DFT results

Crystal & System & Functional & Remark & Bond length Cl-Ir (to the surface) [Å] & Height above the adsorbate-free surface's top heavy atom [Å] \\
\hline
Ir(111)-(2×2)-O (θ = 1/4, fcc sites) & Cl atom (bonded to Ir of the surface) of reacted Si2Cl6 (split into Cl2Si (on Ir and O), Cl3OSi (with O from the slab, on Ir) and Cl (on Ir)), coverage 0.98 per nm² & r²SCAN+rVV10 & other products may be lower & 2.31 & 1.1 \\